Computed values

ordered V2Mo0.25W0.75Ni (I4/mmm, No. 139) | r2SCAN+rVV10 (remark: doubtful: the cell and its end members may not have kept one structure) | mixing enthalpy with respect to P4/mmm V2MoNi and P4/mmm V2WNi: 0.116 meV atom⁻¹
ordered V2Mo0.5W0.5Ni (Cmmm, No. 65) | BEEF-vdW (remark: doubtful: it includes the strain energy of another functional's geometry) | mixing enthalpy with respect to P4/mmm V2MoNi and P4/mmm V2WNi: 0.370 meV atom⁻¹